Calculations on the band of the rock of CH3 bonded to Si (mixed with the Si-C stretch of CH3 bonded to Si; the 3rd highest in wavenumber of 3 such; one mode per cell) at the reacting site before the step O-H* + HfCl4 → O-HfCl3* + HCl on silylated α-cristobalite SiO2(101) (OSiMe3 coverage 2.4 nm⁻², OH coverage 2.4 nm⁻²) (cell area 1.6 nm²) with r²SCAN+rVV10 (remark: such values missed their lab check in r2SCAN+rVV10; one of several forms of this termination) yield a wave number (harmonic) of 695 cm-1 and a harmonic wavenumber with deuterium substituted for hydrogen of 544 cm-1.